Calculated properties

DFT-HSE06 run on K2CuAuC4 (space group P4/mmm), on the lattice of Rb2CuAuC4 finished: theoretical E_gap = 2.89 eV
DFT-PBEsol run on SrNa2S2 (space group P-3m1, #164), lattice parameters set to SrAg2S2 values finished: theoretical E_gap = 3.35 eV
optB88-vdW run on W2Mo2NbCrC6 (space group Cm, #8), under biaxial strain of -2.4% in the (001) plane finished: theoretical E_gap = 0.00 eV
DFT-HSE06 run on TaW3Cu2 (space group Cmmm, #65), under uniaxial strain of -1.5% in the [010] direction finished: theoretical E_gap = 0.00 eV
PBEsol+DMFT run on TiMnPt2 (space group P4/mmm) finished: theoretical E_gap = 0.00 eV
DFT-HSE06 run on AlGeTe3 (space group P-31m, #162) finished: theoretical E_gap = 1.66 eV
HSE12s run on Ga8P3Sb5 (space group P3m1) finished: theoretical E_gap = 0.00 eV
DFT-HSE06 run on Sn3Cl8 (space group P2_1/c, #14) finished: theoretical E_gap = 2.79 eV